Simulation summary

Within r2SCAN, Pd2SnGe (Pmn21) is found to have an unscreened Drude plasma frequency ħω_p of 4.93 eV, a minimum principal-axis bare plasma energy ħω_p,min of 4.57 eV, a lowest plasmon frequency of 15.67 eV, a plasmonic FOM (−Re ε/Im ε) at 633 nm of 0.04, a solar energy absorption of an opaque layer of 39 % and a visible light transmittance of a 10 nm film of 18 %.

In2Au2Sr (I4/mmm) was studied in r2SCAN, where its unscreened Drude plasma frequency ħω_p equals 6.05 eV, its minimum principal-axis bare plasma energy ħω_p,min equals 5.40 eV, its lowest plasmon frequency equals 10.05 eV, its plasmonic FOM (−Re ε/Im ε) at 633 nm equals 0.83, its solar energy absorption of an opaque layer equals 31 % and its visible light transmittance of a 10 nm film equals 34 %.

Within r2SCAN, Ga4CuBa3 (Pmmn) is found to have an unscreened Drude plasma frequency ħω_p of 2.05 eV, a minimum principal-axis bare plasma energy ħω_p,min of 0.92 eV, a lowest plasmon frequency of 10.36 eV, a solar energy absorption of an opaque layer of 48 %, a visible light transmittance of a 10 nm film of 28 % and a hyperbolic bandwidth of 0.00 eV.

Cu3Zr4P8 (P-4m2) was studied in r2SCAN, where its unscreened Drude plasma frequency ħω_p equals 4.51 eV, its minimum principal-axis bare plasma energy ħω_p,min equals 1.81 eV, its lowest plasmon frequency equals 19.15 eV, its solar energy absorption of an opaque layer equals 45 %, its visible light transmittance of a 10 nm film equals 22 % and its hyperbolic bandwidth equals 0.00 eV.

Within r2SCAN, Zn4IrSc5 (P4/mmm) is found to have an unscreened Drude plasma frequency ħω_p of 4.53 eV, a minimum principal-axis bare plasma energy ħω_p,min of 4.01 eV, a lowest plasmon frequency of 13.33 eV, a plasmonic FOM (−Re ε/Im ε) at 633 nm of 0.06, a solar energy absorption of an opaque layer of 47 % and a visible light transmittance of a 10 nm film of 32 %.

ScZrS2 (R3m) was studied in r2SCAN, where its unscreened Drude plasma frequency ħω_p equals 3.55 eV, its minimum principal-axis bare plasma energy ħω_p,min equals 3.18 eV, its lowest plasmon frequency equals 20.00 eV, its plasmonic FOM (−Re ε/Im ε) at 633 nm equals 0.56, its solar energy absorption of an opaque layer equals 44 % and its visible light transmittance of a 10 nm film equals 39 %.

ScPt2In (P4/mmm) was studied in r2SCAN, where its unscreened Drude plasma frequency ħω_p equals 5.13 eV, its minimum principal-axis bare plasma energy ħω_p,min equals 1.82 eV, its lowest plasmon frequency equals 11.96 eV, its plasmonic FOM (−Re ε/Im ε) at 633 nm equals 0.02, its solar energy absorption of an opaque layer equals 42 % and its visible light transmittance of a 10 nm film equals 22 %.

Within r²SCAN+rVV10, Ni2Ac2I (P-6m2) is found to have an unscreened Drude plasma frequency ħω_p of 2.52 eV, a minimum principal-axis bare plasma energy ħω_p,min of 1.40 eV, a lowest plasmon frequency of 11.40 eV, a solar energy absorption of an opaque layer of 51 %, a visible light transmittance of a 10 nm film of 40 % and a hyperbolic bandwidth of 0.00 eV.